CCSD(T)//ωB97X-D3(BJ) run on gas-phase dissociative electron attachment e⁻ + SeH(OSiMe3) → Se(OSiMe3)⁻ + H (remark: not checked against measurements) finished: 0 K thermochemical threshold energy = 0.89 eV
r2SCAN+rVV10 run on Sn/Rh(100) (single adatom) (remark: the program warned about an electronic state) finished: nearest-neighbour distance to Rh at the saddle point for the most facile hop = 2.56 Å, adatom height at the transition state of the easiest hop, relative to the clean surface's outermost atom = 2.16 Å, Bader charge at the transition state for the most favourable hop = 0.55 e, absolute Hirshfeld spin moment of the adatom at the saddle point of the easiest hop = 0.00 Bohr magnetons
LAK on r2SCAN geometries run on a-Ga-Zn-O (cation ratio Ga:Zn = 5:1), Ga atom (with a share of the trapped electrons; neighbours O at 1.85, 1.87 and 1.96 Å; nearest metal Zn at 2.64 Å; 1.7 Å from the defect) at an O vacancy (charge 0; the missing O was bonded to 2 Ga and 1 Zn; nearest metals Zn at 1.6 Å, Ga at 1.7 Å, Ga at 1.7 Å, Ga at 3.2 Å and Ga at 3.7 Å) (remark: such values missed their lab check; a learned potential made the glass) finished: ⁷¹Ga NMR quadrupolar coupling parameter C_Q = 16.7 MHz, η (EFG) = 0.19
PBEsol run on α-cristobalite SiO2(101) with 4.9 single silanols per nm², band of the C-C stretch of CH bonded to two C and Hf (mixed with the bend of CH bonded to two C and Hf; the higher in wavenumber of 2 such; 4 modes per cell) at the reacting site after the step O-H* + HfCp2Cl2 → O-Hf(C5H5)2Cl* + HCl, 1.6 nm² cell (remark: the product may have lower forms) finished: mean bond distance of the stretching bonds = 1.418 Å
HSE06 ΔSCF on r2SCAN+rVV10 geometries run on silicon (100) surface (2×1) whose dimers each carry one hydrogen atom and one OH group, with all the groups on the same side of the row, surface Si atom (bonded to 2 Si, and to N and Co of the adsorbate; 1.5 Å below the adsorbate-free surface's top heavy atom) beside reacted Co(CO)3(NO) (turned into C3HCoNO4 (with H from the slab, on Si)), adsorbed at a surface density of 0.85 × 10¹⁴ per cm² (remark: its lab check passed, but had no case like this; the surface is metastable, as it has a lower form; other products may be lower) finished: Si 2p3/2 binding energy (referenced to the vacuum level of the adsorbate-free surface, calibrated to one measured line) = 104.54 eV, Si 2p3/2 binding energy shift relative to the substrate peak = 0.86 eV
HSE06 run on hexagonal La2O3 in P-3m1, Zr on La's site next to interstitial O, charge +2, spin 1/2, about C1 symmetry, nucleus: O with 1 O at 1.33 Å, 1 Zr at 2.33 Å and 3 La at 2.57 to 2.97 Å, part of the defect and with the most spin finished: oxygen-17 hyperfine interaction tensor eigenvalue closest to zero = 39.0 MHz, intermediate-magnitude principal value of the ¹⁷O hyperfine tensor = 41.5 MHz, largest-magnitude principal value of the ¹⁷O hyperfine tensor = -222 MHz, core contribution to the ¹⁷O Fermi contact term = 73.2 MHz
r2SCAN ΔSCF on HSE06 geometries run on a-HfO₂ on a-InGaZn₄O₇, O atom (bonded to 1 In at 2.00 Å, 1 Hf at 2.00 Å and 1 Zn at 2.04 Å; bonded to the added In; 1.2 Å into the amorphous HfO2 from the interface) at In on Hf's site (charge -1; 0.6 Å into the amorphous HfO2 from the interface) in a stack (remark: atoms' shifts narrowly missed their lab check; one small model of the interface) finished: O 1s chemical shift from the average binding energy in the bulk-like region of the amorphous HfO₂ in the absence of the defect = -0.79 eV
r2SCAN run on cubic NiAl (nickel monoaluminide) in Pm3̄m, off-center C_Ni paired with off-center O_Ni, CsCl type structure, 108-site supercell, 5.20 Å apart, on lattice sites 4.96 Å apart, sharing no host neighbours, C beside 1 Ni and 4 Al, O beside 4 Al and 1 Ni finished: d_min(O-Al) = 1.96 Å, O off-site displacement = 1.17 Å
r2SCAN+rVV10 run on bare Mo(110), C atom (bonded to 2 H, O and C; one of 4 alike) of intact adsorbed Hf(OEt)4, coverage 0.65 per nm² finished: d(C–H) = 1.10 Å, d(C–O) = 1.43 Å, C-C bond distance = 1.51 Å, vertical distance above the highest heavy atom of the adsorbate-free surface = 3.1 Å
HSE06 on r2SCAN geometries run on amorphous In-Ga-Zn oxide (In:Ga:Zn = 3:2:1), In atom (bonded to 6 O; to 5 O without the defect; 3.43 Å from the defect) at interstitial H (charge -1; as H on metal; nearest metals Zn at 1.6 Å, In at 1.9 Å, In at 2.8 Å, Ga at 3.1 Å and In at 3.4 Å) (remark: such values missed their lab check, which had only other elements; a learned potential made the glass; usually not the lowest form at this charge; includes a lasting rearrangement of the glass) finished: nuclear quadrupole interaction constant C_Q(¹¹⁵In) = -163 MHz
r2SCAN+rVV10 run on a free-standing (100) film of 6 cation layers cut from polar orthorhombic (Pca21) ZrO2, polar axis c, with 1 × (3 O replaced by 2 N) on each face per 26 Å² cell (remark: not checked against measurements) finished: ⟨M–N⟩ bond length of 4-coordinated surface N atoms = 2.19 Å, ⟨q_Bader⟩ of surface N_4c = -1.72 e, ⟨M–O⟩ bond length of 2-coordinated surface O atoms = 2.02 Å, ⟨q_Bader⟩ of surface O_2c = -1.29 e
DD-r2SCAN run on 3C-gallium phosphide, Re atom occupying a Ga lattice site, M_tot = 1 μ_B at q = +1, M_tot = 0 μ_B at q = 0 (remark: such barriers missed their lab check, and real ones can be far lower) finished: nonradiative hole capture barrier in the Marcus approximation, charge state 0 before capture = 0.30 eV